First-principles data

IrCsTe₂ [P-3m1, trigonal] was studied in SevenNet-l3i5 (machine-learned potential) (remark: without LO-TO splitting), where its highest Γ-point phonon frequency equals 154 cm^-1.
ZrTiCo2Cu2In2 [P-4m2] was studied in DFT-PBEsol (remark: without LO-TO splitting), where its highest Γ-point phonon frequency equals 237 cm^-1.
PdNa₂H₆ [Fm-3m, cubic] (ε_[001] = +3%, uniaxial) was studied in r2SCAN+D3(BJ) (remark: without LO-TO splitting), where its highest Γ-point phonon frequency equals 2010 cm^-1.
Within DFT-PBEsol, AlZr₆N [R-3, rhombohedral] (remark: without LO-TO splitting) is found to have a highest Γ-point phonon frequency of 541 cm^-1.